First-principles data

LAK on r2SCAN geometries run on InGaZnO₄ in the amorphous state, In atom (bonded to 6 O at 2.15 to 2.24 Å), defect-free, quenched sample 1 (remark: such values missed their lab check, which had only other elements; a learned potential made the glass) finished: quadrupole coupling C_Q of ¹¹⁵In = -130 MHz